Simulation summary

a bilayer of MoSiGeN4 (N-Si-N-Mo-N-Ge-N from the bottom) on MoSi2N4 in AbBcBbA BcCaCcB stacking (sites lettered from the bottom, anions in capitals, strained to a common lattice) was studied in rev-vdW-DF2 (remark: not checked against measurements), where its spacing of the atomic planes bounding the van der Waals gap equals 2.991 Å, its electrostatic potential difference (vacuum above minus vacuum below) equals -422.7 mV, its interlayer shear mode frequency in the rigid-layer approximation equals 17.2 cm^-1 and its ω_LBM (rigid layers) equals 31.2 cm^-1. the aqueous cleavage of the Si-N bond of Si(OH)3-NHSiH3 (a cluster model of silicon nitride) by acid hydrolysis with H3O⁺ (4 further explicit waters, etchant at 1 mol/L, associative path) was studied in ωB97M-V/SMD//B3LYP-D4 (remark: this method missed its lab check; in ωB97M-V/SMD it lies below a neighboring minimum, so is no barrier from that side), where its G_rel of the 2nd TS (H transfer, 25 °C, reference: reactants at infinite separation) equals 22.2 kJ/mol. Within rev-vdW-DF2, the reaction Ta((CH3)3CN)(HN(CH3)2)(N(CH3)2)(NH)* → Ta((CH3)3CN)(N(CH3)2)(NH)* + HN(CH3)2* on N-terminated ε-TaN(10-11) (remark: this method puts whole depositions too far uphill) is found to have a reaction energy with each species adsorbed separately of -1.12 eV. F bound to the V vacancy in hexagonal VSi₂ (space group #180) (F next to 3 Si) was studied in r2SCAN meta-GGA, where its F vibrational energy ħω (lowest of three modes, frozen host lattice) equals 23 meV, its ħω_2 of F in the frozen host (ω_1 ≤ ω_2 ≤ ω_3) equals 33 meV and its energy of the highest of the three local vibrational modes of F in a frozen host lattice equals 51 meV. Within r2SCAN meta-GGA, the Si_2O≡Si• dangling bond with added OH, near the SiO₂/Si(001) interface (1.3 Å into the Si from interface 1) (remark: one site in one model; the site was built around H, so may be tight; a lower structure may be missing; its depth differs with its charge; not checked against measurements) is found to have an OH-radical binding energy (bound if >0), q = 0 before and after binding of 5.25 eV, a binding energy of OH (positive for bound) referenced to the free OH radical, E_F at the valence-band maximum of Si of 5.24 eV, a passivation energy relative to a free OH radical (positive for binding), mid-gap Fermi level in Si of 5.25 eV and an E_b (>0 bound, free OH radical reference) with E_F at the CBM of Si of 5.25 eV. Within harmonic transition-state theory on RPBE//rev-vdW-DF2, the reaction HfCp2(NH)* → HfCp(NH)* + (Cp)* on Hf/N-terminated HfN(100) (remark: an adsorbate's ring lies on the surface, and has nearly left its metal) is found to have a log10 k_fwd (s⁻¹) at 200 °C of 13.0, a log10 k_fwd (s⁻¹) at 300 °C of 13.1 and a log10 k_fwd (s⁻¹) at 400 °C of 13.1. Within PBEsol on rescaled r²SCAN geometries, a substrate-free layer, 1.13 nm thick, parallel to the (112̄0) plane of hexagonal MoP (space group #187) (7 atomic layers, with 5.6 H atoms/nm² adsorbed in an ordered layer on the top face) (remark: this method missed its lab check on elements' work functions) is found to have a mean work function φ (upper and lower surfaces) of 4.76 eV. Within harmonic transition-state theory on r²SCAN+rVV10//rev-vdW-DF2, the reaction Ir(C2H4)2(acac)* → Ir(CH3C(O)CC(CH3)O)(C2H4)2* + H* on Ir(211) precovered with 7.7 O per nm² (1.82 nm² cell, acac: acetylacetonate) (remark: the same calculation in rev-vdW-DF2 missed its lab check on clean surfaces' barriers; may be too fast, as any rise to the separated fragments isn't counted) is found to have a log10 k_fwd (s⁻¹) at 200 °C of -2.5, a log10 k_fwd (s⁻¹) at 300 °C of 0.0, a log10 k_fwd (s⁻¹) at 400 °C of 1.8 and a log10 of the reactive sticking probability at 300 °C, assuming no blocking by the layer of 0.0. Within PBEsol ΔSCF on r²SCAN+rVV10 geometries, a surface Hf atom (bonded to 5 O, and to O of the adsorbate; 1.7 Å below the adsorbate-free surface's top heavy atom) beside intact adsorbed MeOH on clean amorphous HfO₂ surface (coverage 0.84 per nm²) (remark: its lab check passed, but had no case like this; one small patch, and a learned potential made the glass; its calibration, in a metal, may not carry over; at best metastable, as a reacted form is lower; less sure for a transition metal in a compound) is found to have a BE(Hf 4f7/2) relative to E_vac of the surface prior to adsorption (single-line experimental calibration) of 21.95 eV. A carbon–vacancy defect pair (Cᵢ–Va_Nb) in hexagonal NbSi₂ (space group #180) (in a hole beside the vacant site) was studied in RPBE + defect scattering theory (remark: not checked against measurements), where its average residual resistivity per at.% over crystal directions, dilute limit equals 83.1 μΩ cm per at.%. A tantalum–yttrium defect pair (Ta_Hf–Y_Zr) in ordered Hf₀.₅Zr₀.₅O₂ (space group #7) (polar orthorhombic phase, Hf and Zr in alternate (001) planes, charge -1, spin 1/2, about C1 symmetry, nucleus: Y with 7 O at 2.19 to 2.37 Å, part of the defect, 3.71 Å from the atom with the most spin) was studied in DD-PBE0 on HSE06 geometries (remark: hardly checked against measurements for such a metal; the isotropic part lacks core polarization), where its ⁸⁹Y isotropic hyperfine coupling constant equals -0.09 MHz and its anisotropic ⁸⁹Y hyperfine parameter b (A∥ = a + 2b) equals -0.10 MHz. An O atom (of a hydroxyl; neighbours Zn at 2.01 Å (which has 4 O), Ga at 2.03 Å (5 O), Zn at 2.12 Å (4 O); H at 0.992 Å; 0.99 Å from the defect) at interstitial H (charge +1; as a hydroxyl; nearest metals Ga at 2.4 Å, Zn at 2.4 Å, Zn at 2.6 Å, In at 2.6 Å and In at 2.7 Å) in amorphous In-Ga-Zn oxide (In:Ga:Zn = 3:2:1) (1 eV broadening, energy scale calibrated to ZnO's measured peak) was studied in LAK with a full core hole on r²SCAN geometries (remark: such values missed their lab check; a learned potential made the glass), where its O K-edge absorption onset at a cross section of 0.25 Mb equals 533.73 eV, its center of gravity of the O K-edge absorption from 528 to 548 eV equals 539.99 eV, its energy position of peak 1 of 2 in the O K-edge X-ray absorption near-edge structure equals 536.4 eV and its O K-edge absorption peak energy (2nd of 2 peaks) equals 539.5 eV. a near-interface Si dangling bond with three C neighbours at nitrided SiO₂ on the (0001) and (000-1) faces of 4H-SiC (0.7 Å into the 4H-SiC from interface 1, the Si face, (0001), of 4H-SiC against nitrided SiO2, total charge 0, reaction: Si-H + NH3 → Si-NH2 + H2) was studied in r²SCAN+rVV10 (remark: one path at one site in one model; an end point may not be fully relaxed; not checked against measurements), where its forward activation energy equals 0.54 eV, its reverse activation energy equals 0.19 eV and its E_FS − E_IS equals 0.35 eV. Within RPBE-D3(0) on r²SCAN+rVV10 geometries, one Br atom on free-standing monolayer h-BN with a six-atom hole (one ring) whose 6 rim atoms each carry one H (remark: r2SCAN+rVV10 missed the one such barrier measured; partly strain, at r2SCAN+rVV10's lattice constant) is found to have an E(TS) − E(sheet) − E(free atom) for passage through the sheet of 0.50 eV, a saddle-point energy for passage through the sheet, referenced to ½ Br₂ of 1.62 eV and a transition-state energy for passing through, relative to an adatom on the pristine sheet of 0.98 eV. As on Si's site next to S on Si's site in diamond cubic Si (space group Fd-3m) (charge 0, spin 1/2, about Cs symmetry, nucleus: Si with 4 Si at 2.36 to 2.37 Å, 5.88 Å from the atom with the most spin, mean of 2 alike) was studied in r²SCAN on HSE06 geometries (remark: the cell is far too small for this state; the isotropic part lacks core polarization), where its isotropic hyperfine constant a(²⁹Si) equals -19.1 MHz and its b(²⁹Si) (A∥ = a + 2b) equals -0.51 MHz. Within ωB97M-V/C-PCM//B3LYP-D4, the aqueous etch step in which HF₂⁻ breaks the Si-O bond of the Ga-silicate cluster SiF₃-OGa(OH)₂(H₂O) (3 further explicit waters, etchant at 1 mol/L, associative path) (remark: this method missed its lab check; includes the metal's uptake of water; the metal may hold too few waters; forms with a further bridge, which can be much lower, were left out) is found to have a ΔG(separated reactants → reactant complex) at 25 °C of -19.4 kJ/mol, a G_rel of the Si–F bond-forming, H-transfer transition state TS1 (25 °C, zero at separated reactants) of 0.1 kJ/mol, a ΔG for forming the first intermediate, an adduct, from the separate reactants at 25 °C of -39.5 kJ/mol, a relative Gibbs energy of the adduct INT2 (25 °C, separated reactants as zero) of -37.6 kJ/mol, a free energy of the third transition state (Si–F bond forming, hydrogen transfer) with respect to the isolated reactants at 25 °C of -24.6 kJ/mol and a ΔG(INT3, adduct) vs. separated reactants at 25 °C of -70.4 kJ/mol. Within r²SCAN+rVV10, the reaction TiCl4 → TiCl3* + Cl* (dissociative adsorption) on bare Ge(100) showing the p(2×2) buckled-dimer structure (1.28 nm² cell) (remark: this method missed its lab check on barriers; no saddle was found; the barrier from the intact adsorbed state is unknown) is found to have an activation barrier from the start of the path of 0.00 eV. C on S's site next to F on S's site in 2H-MoS2 (space group P63/mmc) (2H polytype, at the measured lattice, charge 0, C3v symmetry, atom: the defect's C, with 3 Mo and 1 F as neighbours) was studied in r2SCAN meta-GGA, where its Einstein wavenumber ν̃_E in the stiffest direction with the remaining atoms held fixed equals 613 cm^-1, its Einstein wavenumber along the intermediate principal axis (all other atoms fixed) equals 606 cm^-1 and its Einstein-oscillator wavenumber ν̃_E for one atom vibrating along its axis of smallest force constant in an otherwise rigid lattice equals 601 cm^-1. Within r²SCAN+rVV10, a freestanding (001)-oriented Hf₀.₅Zr₀.₅O₂ thin film 6 cation layers thick, cut from the ferroelectric orthorhombic Pca2_1 phase (polar axis c, Hf and Zr in alternate planes, 1×2 cell, with 2 × (OH⁻ added on the positive face and H⁺ added on the negative face), doped with 1 La for Hf and 1 F for O per 53 Å² cell, dopants in the middle layers) (remark: not checked against measurements; includes a lasting rearrangement of the host) is found to have a nearest La–F separation of 2.56 Å and an average bond vector change in regions remote from the dopants of 0.11 Å. Within PBE0-D3(BJ)/SMD//B3LYP-D4, H₃O⁺-mediated hydrolysis of the Si–O bond of Si(OH)₃-OH in water (1 further explicit water, etchant at 1 mol/L, associative path) (remark: this method missed its lab check; in ωB97M-V/SMD it lies below a neighboring minimum, so is no barrier from that side; with so few waters the separated reactants lie too high, so the etchant seems too reactive) is found to have a G_rel of the Si–O bond-forming, H-transfer transition state TS1 (25 °C, zero at separated reactants) of 59.8 kJ/mol and a free energy of the second transition state (Si–O bond breaking and hydrogen transfer) with respect to the isolated reactants at 25 °C of 59.6 kJ/mol. A Ga atom (bonded to 5 O; 2.55 Å from the defect) at interstitial H (charge -1; as H on metal; nearest metals Ga at 1.5 Å, Ga at 2.5 Å, Ga at 3.0 Å, Ga at 3.1 Å and Ga at 3.3 Å) in amorphous In-Ga-O with In:Ga = 1:2 was studied in r2SCAN meta-GGA (remark: such values missed their lab check; a learned potential made the glass; usually not the lowest form at this charge), where its ⁷¹Ga quadrupole coupling C_Q (eQV_zz/h) equals 20.3 MHz and its electric field gradient asymmetry parameter equals 0.27. An ordered monolayer of the phosphonic acid C11H23O3P (R-PO(OH)2 → RPO3H* + H*, R = undec-10-enyl, H* on a surface anion) on uncoated rutile-phase SnO₂(110) (4.66 molecules per nm², 2 per cell) was studied in rev-vdW-DF2 (remark: this kind of calculation missed its lab check; sensitive to the slab's thickness; such changes were mostly too negative; not every molecule is bonded to the surface; protons moved, so the layer isn't quite the equation's product), where its coating-induced vacuum level shift without band bending equals -1.78 eV. Within r2SCAN meta-GGA, an H atom (neighbours Ga at 1.60 Å (which has 3 O); nearest O at 2.69 and 2.76 Å) at an O vacancy holding one H (charge 0; as H on metal; the missing O was bonded to 2 Ga and 1 Zn; nearest metals Ga at 1.8 Å, Ga at 2.0 Å, Zn at 2.4 Å, Ga at 3.6 Å and Ga at 3.6 Å) in amorphous Ga-Zn-O with Ga:Zn = 2:1 (remark: a learned potential made the glass; it may ionize in a larger cell; this form is never the stable one in HSE06) is found to have a s-like net spin within the atom's PAW radius of 0.005 electrons. Within r²SCAN on r²SCAN+rVV10 geometries, a free-standing (111) film of 5 cation layers cut from cubic (Fm-3m) ZrO2 (with 1 HF taken up on each face per 45 Å² cell) (remark: not checked against measurements; the film left that phase as it relaxed, and what it became depends on the search) is found to have a surface excess energy per unit area relative to the parent crystal and gaseous HF at 0 K, averaged over both sides of 0.102 J m-2 and a relative energy ΔE taking the bulk m-phase (P21/c) and isolated HF at 0 K as zero of 196.0 meV per cation. B3-type AlN with cation-site occupancies of 8.33% Li and 8.33% P (stress-free, one quasi-random Al40Li4P4N48 cell) was studied in DFT-LDA (remark: not checked against measurements), where its a lattice parameter equals 4.324 Å. Within r²SCAN with half a core hole, an O atom (neighbours Zn at 2.04 Å (which has 4 O), In at 2.07 Å (5 O), In at 2.16 Å (6 O), In at 2.52 Å (6 O); 2.38 Å from the defect) at an O vacancy (charge +2; the missing O was bonded to 4 In; nearest metals In at 2.4 Å, In at 2.4 Å, In at 2.5 Å, In at 2.6 Å and Zn at 3.7 Å) in amorphous In-Zn-O with In:Zn = 5:1 (1 eV broadening, energy scale calibrated to ZnO's measured peak) (remark: such values missed their lab check; a learned potential made the glass) is found to have an O K-edge absorption onset at a cross section of 0.25 Mb of 530.79 eV, a center of gravity of the O K-edge absorption from 528 to 548 eV of 538.42 eV, an energy position of peak 1 of 4 in the O K-edge X-ray absorption near-edge structure of 533.1 eV, an O K-edge absorption peak energy (2nd of 4 peaks) of 535.6 eV, a position of the 3rd of 4 oxygen K-edge X-ray absorption peaks of 537.1 eV and an energy position of peak 4 of 4 in the O K-edge X-ray absorption near-edge structure of 541.0 eV. An O atom (neighbours Ga at 1.83 Å (which has 3 O), Ga at 1.88 Å (4 O), Ga at 2.00 Å (5 O); 2.79 Å from the defect) at an O vacancy (charge +1; the missing O was bonded to 3 Ga; nearest metals Ga at 1.8 Å, Ga at 1.9 Å, Ga at 2.2 Å, Zn at 2.8 Å and Ga at 3.5 Å) in amorphous In-Ga-Zn oxide (In:Ga:Zn = 1:2:1) was studied in HSE06 on r²SCAN geometries (remark: not checked against measurements; a learned potential made the glass; this form is never the stable one in HSE06), where its oxygen-17 isotropic hyperfine coupling (HFC) equals -52.6 MHz, its smallest-magnitude principal component of the oxygen-17 hyperfine interaction equals -40.6 MHz, its oxygen-17 principal hyperfine parameter A of intermediate magnitude equals -41.2 MHz and its ¹⁷O hyperfine tensor eigenvalue of greatest magnitude equals -76.0 MHz. Within ωB97M-V/SMD//B3LYP-D4, the first transition state in the aqueous oxidation of the Si-Si bond of SiF-Si at a corner of a ten-atom cage cut from silicon and capped with H, as on a (111) face (a cluster model of silicon) by H2O2 with F⁻ (3 further explicit waters, etchant at 1 mol/L, its parts already together, multistep oxidation; at this point: Si-O forms and 2 H transfers) is found to have a Si-Si WBO (bond to leaving group) of 0.93, an IAO net charge q(Si) of the central atom of 0.71 e, a charge of the departing Si atom in the intrinsic atomic orbital basis of 0.19 e and a Wiberg bond index of the forming Si–O bond of 0.25. Within DFT (PBEsol), Al on Si's site near Si on Co's site in cubic CoSi₂ (space group #225) (remark: not checked against measurements) is found to have a formation energy relative to that of Al on Co's site of -0.54 eV. an Pd atom dissolved interstitially in amorphous TiN (relaxed from the largest voids, mean over sites) was studied in r2SCAN meta-GGA (remark: a learned potential made the glass), where its atoms-in-molecules (AIM) charge on Pd in its relaxed site equals -0.44 e. Within r²SCAN on HSE06 geometries, gold replacing titanium in tetragonal SrTiO₃ (space group #140) (charge -2, spin 1/2, about C1 symmetry, nucleus: Ti with 6 O at 1.82 to 2.07 Å, 3.9 Å from the atom with the most spin) (remark: hardly checked against measurements for such a metal; this charge is never the stable one; some of the distortion may be the host's own; in a test radical the isotropic part was over 25% off the all-electron value) is found to have an A_iso(⁴⁷Ti) of -6.71 MHz and an A_dip(⁴⁷Ti) (A∥ = A_iso + 2A_dip) of -1.34 MHz. Within PBEsol + Kubo-Greenwood, site-exchange disorder in tetragonal Ru₂Al₃ (space group #139) (long-range order parameter 0.90, where 1 is ordered and 0 random, begun with parallel moments, atoms at rest, averaged over directions, two spin channels in parallel) (remark: not checked against measurements; spin mixing could raise it; relaxed without spin) is found to have an electrical resistivity in the T → 0 limit of 205 μΩ·cm.